DFT (PBEsol) run on CoSi2 (Fm-3m, cubic), randomly placed Ag atoms on Co sites, 17% of Co sites, equivalent to 5.8 per 100 total lattice sites finished: RMS atomic displacement from lattice sites = 0.14 Å, largest eigenvalue of the strain tensor relative to the volume-matched perfect crystal, in any cell, accurate to within 2 points = 1.0 %
DFT (PBEsol) run on pristine W(110), band of the skeletal bend at N bonded to two C and two W (mixed with the rock of CH3 bonded to N; the highest in wavenumber of 3 such; one mode per cell) at the reacting site after the step SiMe3(NMe2) → SiMe3* + NMe2*, simulation cell of 1.1 nm² (remark: such values missed their lab check in r2SCAN+rVV10; the product may have lower forms) finished: ν̃_harm = 502 cm^-1
DFT-LDA run on Hf0.5Zr0.5O2 in the polar orthorhombic Pca2_1 phase, (101) film under -1% biaxial strain, one quasirandom Hf16Zr16O64 supercell, lowest of the unconstrained polarization-reversal paths found, 32 f.u. reversed (remark: not checked against measurements) finished: switching barrier Eb = 51.7 meV per formula unit
DD-RSH-CAM run on MgZnSe2 (P-4m2, tetragonal), lead-on-zinc substitution (PbZn), ordered alloy finished: zero-phonon line (ZPL) for electron capture at q = +1 = 2.22 eV, structural relaxation energy after a defect of charge +1 captures an electron = 0.41 eV, average vibrational quantum for electron capture by a centre of charge +1 = 27 meV, HR factor S, lower limit (e⁻ capture, charge state +1) = 15.1, classical electron capture barrier for charge state +1 = 2.02 eV, photoluminescence peak energy for radiative recombination of a conduction-band electron with the defect in charge state +1 = 1.82 eV
r²SCAN+rVV10 run on (101)-oriented alpha-cristobalite SiO2 with 4.9 Q3 Si-OH surface sites per nm², band of the O-H stretch of hydrogen-bonded OH bonded to Hf and Si (one mode per cell) at the reacting site before the step O-HfCl3* + H2 → O-HfHCl2* + HCl (earlier: HfCl4 binds at O-H and loses Cl as HCl), simulation cell of 1.6 nm² finished: mean length of the bonds involved in the stretch = 0.978 Å, k∥ (Cartesian, interatomic, along the bond) = 42.9 eV/Å², hydrogen-to-oxygen distance in the hydrogen bond = 2.15 Å
HISS + one-dimensional multiphonon theory with HSE06 coupling run on sapphire (Al2O3), manganese-on-aluminum substitution (MnAl), total spin moment of 3 μB in the +1 charge state and 4 μB in the 0 charge state (remark: a lower electronic state was found; the carrier changes its orbital on the way; depends on where the coupling is taken; such values missed their lab check badly, and real capture can be far faster) finished: direct multiphonon-emission cross section for valence-band hole capture at 300 K, q = 0 = 1.9e-20 cm²
r2SCAN meta-GGA run on HfZrO4 (Pc, monoclinic), hafnium-site vacancy (VHf), total spin moment of 1 μB in the -3 charge state and 0 μB in the -4 charge state (remark: one charge is never the lowest (negative U); the carrier changes its orbital on the way; the host also self-traps holes; from an extrapolated curve; such barriers missed their lab check, and real ones can be far lower) finished: Eb,p (classical, CC diagram, q = -4 before capture) = 0.02 eV
r²SCAN+rVV10 with PBEsol's Born charges and ε∞ run on perovskite-type KTaO3, (110) film at 0% biaxial strain, space group Pm-3m, pseudocubic axes a ≤ b, single domain at 0 K and fixed strain (remark: this method missed its lab check; the soft mode is very sensitive to the pseudopotentials) finished: minimum eigenvalue of the total (electronic + ionic) dielectric tensor = 218, intermediate principal component of the diagonalized static dielectric tensor = 218, largest eigenvalue of the static dielectric tensor = 225
rev-vdW-DF2//r²SCAN+rVV10 run on AlF3/α-AlF3(01-12) with one AlF3 unit added, ligand transfer F* + AlCl(CH3)2 → CH3* + AlFCl(CH3), which hands CH3 to the added Al atom (originally bonded to 5 F; already with 1 CH3 in place of as many F), cell area 1.92 nm² (remark: not checked against measurements) finished: pre-reaction adsorption energy, negative for a bound state = -1.93 eV, net reaction energy including product desorption, relative to the separated reactants = 0.28 eV, reaction energy to the adsorbed products, referenced to the separated reactants, excluding desorption = -2.34 eV, desorption energy of the gaseous reaction product = 2.62 eV
HSE06 on r²SCAN geometries run on Be-doped Si3Ge (P-4m2, 2.08% of Si sites substituted, 7.5×10²⁰ cm⁻³), chemically ordered alloy, neutral supercell dopants, site coordinated by 2 Si + 2 Ge, host r2SCAN lattice constants, mm2 site symmetry, SOC neglected (remark: not checked against measurements; another form is close in energy, and other methods may prefer it) finished: rms hole–defect scattering matrix element of the dopant multiplied by supercell volume Ω, for q = 0.57 Å⁻¹ at 0.32 eV from the valence band maximum = 120 eV Å³
rev-vdW-DF2 run on TaBr5 adsorbed on Si-terminated TaSi2(10-12) precovered with 7.9 Cl per nm², 1.53 nm² cell (remark: this method missed its lab check on clean surfaces; the surface itself rearranges; the layer rearranges into a lower form than its reference; may include a further rebuilding of the surface) finished: ΔE_ads (negative for stable adsorption) = -0.46 eV
r2SCAN meta-GGA run on alpha-quartz GeO2 (P3_121, trigonal), sulfur-on-oxygen substitution (SO), N↑ − N↓ equivalent to 0 μB at q = +2 and 1 μB at q = +1, higher-lying local minimum at q = +2 (remark: the same atoms are lower as another defect) finished: ΔQ (+2/+1) = 9.69 amu^½ Å, maximum ionic displacement between the +2 and +1 charge states = 1.14 Å
HSE06-D3(BJ)//r²SCAN+rVV10 run on amorphous Si2N2O surface bearing 1.7 NH2 groups, 3.4 OH groups and 3.4 NH groups per square nanometer, etch step (*NH)(*O)Si(OH)2 + H2O(g) → (*NH)Si(OH)3 + *OH (H2O breaking the Si-O back bond; once the site has reacted with 1 H2O), scission of the 1.66 Å bond at the Si with starting bonds Si-O 1.62, 1.63, 1.66 Å and Si-N 1.71 Å, in-plane cell area 1.18 nm² (remark: one patch of a glass that a learned potential made; one site of one small amorphous model; the surface is metastable, as it has a lower form) finished: calculated energy gap Eg of the thin slab with its surface states prior to the reaction = 5.05 eV, highest occupied orbital energy of the initial slab on the absolute vacuum scale = -5.99 eV, E_LUMO (slab, before reaction, vs. vacuum) = -0.93 eV
r²SCAN with semicore states run on a-InGaO (In:Ga = 1:5), O atom (bonded to 3 Ga at 1.86 to 1.89 Å), melt-quench model no. 7, without defects (remark: such values missed their lab check; a learned potential made the glass) finished: ¹⁷O quadrupolar coupling constant C_Q = 4.46 MHz
PBEsol on HSE06 geometries run on bixbyite In2O3, indium-site vacancy next to a tungsten-on-indium substitution (VIn–WIn), charge +1, spin 1/2, on the In site with 6 O at a mean 2.18 Å and the In site with 6 O at a mean 2.19 Å, about C1 symmetry, nucleus: In with 6 O at 2.07 to 2.30 Å, 2.3 Å from the atom with the most spin (remark: this charge is never the stable one; the isotropic part lacks core polarization) finished: isotropic hyperfine coupling constant a_iso for ¹¹⁵In = -138 MHz, anisotropic ¹¹⁵In hyperfine interaction constant b (A∥ = a + 2b) = -2.16 MHz
rev-vdW-DF2 run on bare monoclinic ZrO2(001), ordered monolayer of the sulfonic acid C4H10O3S (R-SO3H → RSO3* + H*, R = butyl, H* on a surface anion), 2.48 molecules per nm², 2 per cell (remark: this kind of calculation missed its lab check; includes a rearrangement of the surface) finished: monolayer thickness (top atom of the uncoated surface to top atom of the molecules, excluding H) = 4.4 Å